compound	space group	method	remark	formation enthalpy [eV/atom]
Au2CaGa2Zn2	R-3m, rhombohedral	mBEEF	doubtful: it includes the strain energy of another functional's geometry	-0.49
Ta2AsP	Cm	GGA-PBEsol	-	-0.80
Cu3La2Ni4Pd3	Cmmm, orthorhombic	MACE-MPA-0 (machine-learned potential)	-	-0.37
Al2Ru3Ti	P-3m1, trigonal	PET-OMat-S (machine-learned potential)	-	-0.71
BaFe2Si2	I4/mmm, tetragonal	LDA	doubtful: it includes the strain energy of another functional's geometry	-0.40
B2V2Zr	I4/mmm, tetragonal	PET-OMat-S (machine-learned potential)	-	-0.63
InS6Ti3	R-3, rhombohedral	MACE-MPA-0 (machine-learned potential)	-	-1.22
BiNbO4	P-1	r²SCAN+D3(BJ)-ATM	-	-2.32